When a single gas-phase pair of neutral Cl and Sb atoms (lowest electronic state found, classical scattering by the repulsive part of the potential, by centre-of-mass energy) is calculated with scalar-relativistic MP2 (remark: not checked against measurements), the momentum transfer cross-section σmt at a collision energy of 100 eV is 4.48 Å², the momentum transfer cross-section σmt at a collision energy of 300 eV is 2.65 Å² and the momentum transfer cross-section σmt at a collision energy of 1000 eV is 1.37 Å².
When the dissociation of adsorbed SiHF3 into adsorbed SiHF2 and F on Ir(111) is calculated with rev-vdW-DF2 (remark: this method missed its lab check; it probably has a faster way to split), the barrier height from the adsorbed reactant to the transition state is 1.01 eV and the transition-state energy referenced to the vapor-phase reactant is 0.79 eV.
When Mg/Ta co-substituted wurtzite AlN with cation-site fractions of 16.7% Mg and 8.33% Ta ((0001) film at +2% biaxial strain, one quasi-random Al36Mg8Ta4N48 cell, lowest unconstrained path found for polarization reversal in 48 formula units) is calculated with r2SCAN+rVV10, the transition-state volume per cation is 22.59 Å³, the c/a (TS) is 1.529 and the calculated electronic band gap (at the transition state) is 2.38 eV.
We ran harmonic transition-state theory on RPBE//rev-vdW-DF2 on the splitting of surface-bound MoCl into surface-bound Mo and Cl on (112)-oriented, Si-terminated tetragonal MoSi2 predosed with oxygen to a surface density of 12.1 atoms/nm² (1.24 nm² cell) (remark: the surface itself rearranges; the layer rearranges into a higher form than its reference, and a lower one may exist; an adsorbed atom has sunk below the surface; the layer has a lower arrangement that the search missed; the saddle has no imaginary mode on a rigid slab; may include a further rebuilding of the surface) and found that its 200 °C forward rate constant, log10(k/s⁻¹) is 12.0, its 300 °C forward rate constant, log10(k/s⁻¹) is 12.1, its 400 °C forward rate constant, log10(k/s⁻¹) is 12.2 and its log10 kb (s⁻¹ per site, unit coverages) at 300 °C is 2.6.
When Zn-doped α-PbO2-type TiO2 (1 Zn_Ti + 1 V_O per 16 f.u.) (lowest arrangement found, stress-free, space group P1) is calculated with r2SCAN+rVV10 (remark: not checked against measurements; the α-PbO2-type cell's phonons weren't tested), the mean Ti–X distance (X = bonded atom) is 1.932 angstrom, the ECoN(Ti) is 5.4, the mean Zn–X distance (X = bonded atom) is 2.008 angstrom and the ECoN(Zn) is 4.9.
When the reaction Ru(NH2)(g) + e⁻ → Ru(g) + NH2⁺(g) + 2e⁻ is calculated with B2GP-PLYP-D3(BJ)//ωB97X-D3(BJ) (remark: not checked against measurements; an atom's spin-orbit lowering may be too small), the 0 K thermochemical threshold energy is 13.72 eV.
We ran DFT-HSE06 on polar o-phase HfO2 (Pca2_1) doped with Y on 6.25% of cation sites, with 1.56% of the O sites vacant for charge compensation and a further 3.12% vacant uncompensated (stress-free, one quasi-random Hf30Y2O61 cell, single domain, axis 1 the long one and 3 along the polarization as counted from fluorite) (remark: not checked against measurements; an electronic state is unsure) and found that its piezoelectric strain constant d33 is -2.3 pm/V, its piezoelectric strain constant d31 is -2.8 pm/V, its piezoelectric strain constant d32 is -1.3 pm/V, its piezoelectric strain constant d15 is -2.7 pm/V, its piezoelectric strain constant d24 is 5.1 pm/V and its effective d33,f of a film clamped by its substrate, along c is -3.50 pm/V.
We ran harmonic transition-state theory on RPBE//rev-vdW-DF2 on the reaction Zr(N(CH3)2)2* → Zr(N(CH3)2)* + N(CH3)2* on Si-terminated ZrSi2(021) (axes c < a < b) and found that its 200 °C forward rate constant, log10(k/s⁻¹) is 5.5, its 300 °C forward rate constant, log10(k/s⁻¹) is 6.8, its 400 °C forward rate constant, log10(k/s⁻¹) is 7.8 and its log10 kb (s⁻¹ per site, unit coverages) at 300 °C is 1.9.
When Al–acac bond breaking (Al(acac)I* → AlI* + acac*) on the Al/Rh-terminated RhAl(110) slab (acac: acetylacetonate) is calculated with RPBE//rev-vdW-DF2 (remark: this method puts whole depositions too far uphill; a pose with a barely broken bond is lower), the reaction energy for separately adsorbed reactants and products is 1.57 eV.
When O on C's site next to Sn on C's site in C in Fd-3m (charge 0, atom: Sn with 1 O at 1.88 Å and 6 C at 1.90 to 2.49 Å, part of the defect) is calculated with PBEsol ΔSCF on r2SCAN geometries (remark: such values missed their lab check, which had only other elements), the Sn 3d binding energy minus that of tin substituting for carbon in charge state 0 is 0.14 eV.
When a Zn atom (bonded to 4 O; 3.95 Å from the defect) at interstitial H (charge -1; as a hydroxyl; nearest metals Ga at 2.4 Å, Zn at 2.5 Å, Zn at 2.5 Å, Zn at 2.6 Å and Zn at 3.0 Å) in a-Ga-Zn-O (cation ratio Ga:Zn = 1:5) is calculated with HSE06 on r2SCAN geometries (remark: such values missed their lab check; a learned potential made the glass; it may ionize in a larger cell; metals trap two of the electrons, and in HSE06 such forms are almost never as stable as charge +1; includes a lasting rearrangement of the glass), the QCC C_Q for Zn-67 is -9.8 MHz.
We ran r2SCAN+rVV10 on a C atom (in C3H9OSi; bonded to 3 H and Si; one of 2 alike) of the adsorbed product of the step O-H* + SiMe3(OMe) → O-SiMe2(OMe)* + CH4 on amorphous SiO2 with 4.1 OH per nm² (coverage 0.69 per nm²) (remark: one small patch, and a learned potential made the glass; the surface is metastable, as it has a lower form; the product may have lower forms) and found that its d(C–H) is 1.09 angstrom, its d(C–Si) is 1.84 angstrom and its height relative to the topmost heavy atom of the surface before adsorption is 1.7 angstrom.
We ran HSE06 on r2SCAN+rVV10 geometries on the monoclinic P21/c phase of ZrO2 with 6.25 cat.% Si and an uncompensated O-vacancy site fraction of 3.12% (stress-free, one quasi-random Zr30Si2O62 cell) (remark: not checked against measurements) and found that its relative energy (polar Pca2_1 phase = 0) is -50.8 meV per formula unit.
When La-substituted wurtzite Al0.75Sc0.25N (12.5% cation-site substitution) (stress-free, one quasi-random Al30Sc12La6N48 cell) is calculated with r2SCAN+rVV10, the crystallographic density is 4.002 g cm⁻³, the effective polar phonon frequency (⊥ c) is 515 1/cm and the effective polar phonon frequency parallel to c is 431 1/cm.
We ran r2SCAN+rVV10 on tricarbonyl(1,3-cyclohexadiene)ruthenium adsorbed on amorphous HfO2 with 6.7 OH per nm² (coverage 0.84 per nm², intact) (remark: one small patch, and a learned potential made the glass) and found that its shortest interfacial C-Hf bond, adsorbate C to substrate Hf is 3.15 angstrom, its shortest H-bond distance r(H···O), surface-donated is 2.18 angstrom and its largest Δd(Ru-C) on adsorption is 0.025 angstrom.
We ran DFT-r2SCAN on Mn_In at the (110) APB in cubic indium phosphide (InP) in F-43m (after sliding sideways from the ideal structure, charge -1) and found that its Q_Bader(Mn), site nearest the fault plane is 0.89 e, its distance between manganese and its closest atom, for Mn on the site nearest the fault plane is 2.413 angstrom, its net atomic charge of Mn from Bader analysis, far from the fault is 1.04 e and its dNN(Mn) far from the fault is 2.458 angstrom.
When a Ga atom (neighbours O at 1.85, 1.88, 1.89, 2.07 and 2.10 Å; nearest metal Ga at 3.08 Å; 4.73 Å from the defect) at an O vacancy (charge +1; the missing O was bonded to 1 In and 2 Ga; nearest metals Ga at 1.8 Å, Ga at 1.9 Å, In at 2.7 Å, Zn at 3.4 Å and In at 3.5 Å) in amorphous multicomponent oxide with In, Ga and Zn cations in a mole ratio of 1:3:2 is calculated with LAK on r2SCAN geometries (remark: not checked against measurements; a learned potential made the glass; the isotropic part lacks core polarization; this form is never the stable one in HSE06), the Ga-69 isotropic HFCC is 58.3 MHz, the smallest-magnitude principal value of the ⁶⁹Ga hyperfine tensor is 53.7 MHz, the ⁶⁹Ga HFC tensor principal value of intermediate magnitude is 54.2 MHz and the largest-magnitude principal component of the gallium-69 hyperfine interaction is 67.1 MHz.
We ran r2SCAN + Boltzmann transport with a constant mean free path on HfNiSi in Pnma (r2SCAN structure, axes b < a < c) (remark: this method missed its lab check; a component's sign depends on the scattering that is assumed; the bands' parts of the mean Hall coefficient nearly cancel, so unequal scattering could change even its sign) and found that its 295 K ordinary Hall coeff. (low field, B along a, − for electrons, + for holes) is -163 ×10⁻¹⁰ m³/C, its initial slope dρ_H/dB of the ordinary Hall resistivity for B ∥ b at 295 K (negative if electron-like) is -2.51 ×10⁻¹⁰ m³/C, its initial slope dρ_H/dB of the ordinary Hall resistivity at 295 K for B ∥ c (negative if electron-like) is 58.9 ×10⁻¹⁰ m³/C and its 295 K ordinary Hall coeff. (low field, avg. over directions, − for electrons, + for holes) is -35.6 ×10⁻¹⁰ m³/C.
When CH2C* on Si-terminated TiSi(210) (cell axes b < c < a) is calculated with r2SCAN+rVV10//rev-vdW-DF2 (remark: the same calculation in rev-vdW-DF2 missed its lab check), the ΔE_form (ref. CH4(g) and H2(g)) is 2.52 eV.
When an O atom (bonded to 4 In; 3.65 Å from the defect) at interstitial H (charge +1; as a hydroxyl; nearest metals In at 2.4 Å, In at 2.5 Å, In at 2.6 Å, In at 2.8 Å and In at 3.3 Å) in a-In-Zn-O (cation ratio In:Zn = 5:1) is calculated with DFT-r2SCAN (remark: not checked against measurements; a learned potential made the glass; without the cell's charged background, about 0.2 eV higher per unit of positive charge; with the core hole its sign may differ), the initial-state contribution to the O 1s binding energy shift from the average over O atoms in the defect-free film is 0.13 eV and the initial-state O 1s core-level binding energy shift relative to the same atom in the defect-free structure is 0.07 eV.
When gaseous PMe2(NCO) (name: (isocyanato)dimethylphosphine) is calculated with B2GP-PLYP-D3(BJ)//ωB97X-D3(BJ) (remark: not checked against measurements), the ionisation energy (vertical) is 8.87 eV and the adiabatic IE is 8.13 eV.
When the gas-phase reaction SiH3(NiPr2) → SiH2 + HNiPr2 is calculated with r2SCAN-D4//PBE0-D3(BJ) (remark: not checked against measurements), the 298 K reaction enthalpy is 278.6 kJ/mol.
When a neutral C atom on N's site in bare AlN(10-10) (1.23 nm² cell) is calculated with r2SCAN+rVV10, the Bader charge of the C atom (in the top atomic layer) is -2.30 e, the Bader charge of the C atom (in the second atomic layer) is -2.64 e, the Bader charge of the C atom (in the third atomic layer) is -2.57 e, the Bader charge of the C atom (in the fourth atomic layer) is -2.54 e and the Bader charge of the C atom (in the sixth atomic layer) is -2.53 e.
When one Cr atom on free-standing graphene with a divacancy whose 4 rim atoms are replaced by O is calculated with rev-vdW-DF2 on r2SCAN+rVV10 geometries (remark: the same calculation in r2SCAN+rVV10 missed its lab check), the depth of the deepest binding site below the free-atom energy (positive if bound) is 1.57 eV and the energy relative to an adatom on the pristine sheet at its deepest site is -1.16 eV.